Calculated properties

crystal	space group	system	method	remark	result
trigonal Zn2MgSe2Te	P3m1	-	PBEsol	-	formation energy -0.7 eV per atom
tetragonal Pt3PdFe4	I4/mmm	-	PBEsol+DMFT	-	largest lasting moment of a d shell in the paramagnet 2.717 μB; largest instantaneous moment of a d shell 2.900 μB
Pt	Fm-3m	+2% uniaxial strain along [111]	GFN1-xTB (tight binding)	-	energy relative to the unstrained cell -2.567 meV/atom; uniaxial stress, positive in tension -1.724 GPa
monoclinic InKRb2I4	P2/m	-	r2SCAN0+SOC	-	volume 47 Å³ per atom
GaAl4BAs6	Cm	-	PBEsol	-	formation energy -0.3 eV per atom
orthorhombic GaNbTiZr	Cmm2	-	BEEF-vdW	-	density of states within about 0.4 eV of the Fermi level 1.123 states/eV per atom
rhombohedral Zn2Cd2CaTe5	R3m	+1.5% uniaxial deformation along [0001], cell otherwise fixed	HSE06	without LO-TO splitting	highest zone-center phonon 224 cm⁻¹
cubic Cu7Si	Fm-3m	-0.5% uniaxial deformation along [110]	GFN1-xTB (tight binding)	-	volume 14 Å³ per atom
cubic AuBa2P	Fm-3m	-	GW (G0W0@r2SCAN)	-	calculated smallest direct gap 1.394 eV
orthorhombic YSmO2Br2	Imma	-	r2SCAN+SOC	-	magnetic moment 0.8 μB per atom
InGaAl3P5	Imm2	-0.5% biaxial strain in the (001) plane	PBEsol	without LO-TO splitting	highest zone-center phonon 464 cm⁻¹
monoclinic Zn3AgKO4	Cm	-	MACE-MPA-0 (machine-learned potential)	-	volume 14 Å³ per atom
tetragonal Al8Ir2RhTi	P4/mmm	-	PBEsol	-	formation energy -0.5 eV per atom
InAl7N5AsP2	Pm	-	r2SCAN+D3(BJ)	-	energy of mixing from InAl7N5P3 and InAl7N5As3 in the Pm structure -4.243 meV/atom
orthorhombic SnNb2Ti	Ama2	-	HSE06	-	density of states within about 0.2 eV of the Fermi level 1.095 states/eV per atom
GeSi2	P-3m1	+1.5% biaxial strain in the (0001) plane	GFN1-xTB (tight binding)	-	volume 23 Å³ per atom